{"compound": "HfSSe", "system": "sheet, +1% biaxial strain in its plane", "method": "LDA", "remark": "doubtful", "electron affinity [eV]": 5.2}
{"compound": "Hf₂ZrS₂Se₄", "system": "freestanding sheet, biaxially strained in plane by -1%", "method": "GGA-PBEsol", "electron affinity [eV]": 5.2}
{"compound": "cadmium chloride (CdCl₂)", "system": "freestanding sheet", "method": "SCAN", "electron affinity [eV]": 3.8}
{"compound": "WS2", "system": "sheet", "method": "GGA-PBE", "electron affinity [eV]": 3.9}
{"compound": "SnSSe", "system": "sheet", "method": "HSE", "remark": "doubtful", "electron affinity [eV]": 5.3}
{"compound": "gallium telluride (GaTe)", "system": "freestanding sheet", "method": "revTPSS", "electron affinity [eV]": 3.7}
{"compound": "ordered W₀.₅Mo₀.₅Se₂", "system": "freestanding sheet", "method": "MS2", "electron affinity [eV]": 3.8}
{"compound": "GeBi₂Te₄", "system": "freestanding sheet", "method": "GGA-PBE", "electron affinity [eV]": 4.3}
{"compound": "InGaSe2", "system": "sheet, +2% biaxial strain in its plane", "method": "PBE+D3(BJ)", "electron affinity [eV]": 4.1}
{"compound": "ordered Sn₀.₅Ge₀.₅Se₂", "system": "freestanding sheet", "method": "LDA", "electron affinity [eV]": 5.9}
{"compound": "WMoS4", "system": "sheet", "method": "HSE06@PBE", "electron affinity [eV]": 3.6}
{"compound": "Bi2SeTe2", "system": "sheet, -1% uniaxial strain in its plane, at right angles to a shortest lattice vector", "method": "r²SCAN", "remark": "doubtful", "electron affinity [eV]": 4.8}
{"compound": "ZrPtS₂Se₂", "system": "freestanding sheet, uniaxial Δa/a0 = +4.5% at fixed transverse dimensions, with a the shortest lattice vector", "method": "MS2", "remark": "doubtful", "electron affinity [eV]": 5.2}
{"compound": "Bi₃SbTe₆", "system": "freestanding sheet, biaxially strained in plane by +1%", "method": "GGA-PBEsol", "electron affinity [eV]": 4.6}
{"compound": "ordered Zn₀.₅Hg₀.₅Br₂", "system": "freestanding sheet", "method": "HSE06@PBE", "electron affinity [eV]": 4.3}
{"compound": "BaBi2Te4", "system": "sheet, on the lattice of PbBi2Te4", "method": "HSE03", "electron affinity [eV]": 4.2}
{"compound": "ordered Sn₀.₅Ge₀.₅Bi₂Te₄", "system": "freestanding sheet, +3% in-plane uniaxial strain perpendicular to the shortest lattice vector, other dimensions fixed", "method": "HSE06@PBE", "electron affinity [eV]": 4.4}
{"compound": "AgBiPCl", "system": "sheet, +2% biaxial strain in its plane", "method": "rSCAN", "remark": "doubtful", "electron affinity [eV]": 3.4}
{"compound": "ordered W₀.₅Mo₀.₅O₃", "system": "freestanding sheet", "method": "revTPSS", "remark": "doubtful", "electron affinity [eV]": 6.8}
{"compound": "InSbTe₃", "system": "freestanding sheet, biaxially strained in plane by +0.75%", "method": "GGA-PBEsol", "remark": "doubtful", "electron affinity [eV]": 4.6}
{"compound": "Hf₂ZrS₃Se₃", "system": "freestanding sheet, uniaxial Δa/a0 = +2%, with a the shortest lattice vector", "method": "GGA-PBE", "electron affinity [eV]": 5.1}
{"compound": "BiSbS₃", "system": "freestanding sheet", "method": "GGA-PBE", "electron affinity [eV]": 5.2}
{"compound": "SnPtSe₄", "system": "freestanding sheet", "method": "LDA", "electron affinity [eV]": 4.8}
{"compound": "Sc₂Se₂Te", "system": "freestanding sheet, biaxially strained in plane by +1.2%", "method": "r²SCAN", "electron affinity [eV]": 4.5}
{"compound": "ordered Sb₂S₁.₅Se₀.₅Te", "system": "freestanding sheet, uniaxial Δa/a0 = +4% at fixed transverse dimensions, with a the shortest lattice vector", "method": "GGA-PBEsol", "remark": "doubtful", "electron affinity [eV]": 4.9}
{"compound": "cadmium iodide (CdI₂)", "system": "freestanding sheet", "method": "MS2", "electron affinity [eV]": 3.7}
{"compound": "ordered GeTe₀.₅Se₀.₅", "system": "freestanding sheet, uniaxial Δa/a0 = +2%, with a the shortest lattice vector", "method": "HSE06@PBE", "remark": "doubtful", "electron affinity [eV]": 3.5}
{"compound": "germanium monoxide (GeO)", "system": "freestanding sheet", "method": "rev-vdW-DF2", "remark": "doubtful: it relaxed to a cell whose proportions differ from the given one's by over 8%", "electron affinity [eV]": 2.9}
{"compound": "gallium selenide (GaSe)", "system": "freestanding sheet, uniaxial strain εyy = -1.5%, y in-plane and ⊥ shortest lattice vector", "method": "PBE+SOC", "electron affinity [eV]": 3.9}
{"compound": "MoSSe", "system": "sheet, +1.5% biaxial strain in its plane", "method": "GGA-PBEsol", "electron affinity [eV]": 4.2}
{"compound": "Sn₃S₂Se₄", "system": "freestanding sheet", "method": "GGA-PBEsol", "remark": "doubtful", "electron affinity [eV]": 5.3}
{"compound": "SbNbC₂", "system": "freestanding sheet", "method": "HSE06@PBE", "remark": "doubtful", "electron affinity [eV]": 4.8}